DFT results

The (11-20) surface plane of TlGa11Sb12 (P3m1, no. 156) was studied in r²SCAN+rVV10, where its specific surface energy equals 0.65 J/m2. Within r2SCAN, Ba2Pt (P42/mnm) is found to have a magnetic moment per atom of 0.00 Bohr magnetons per atom.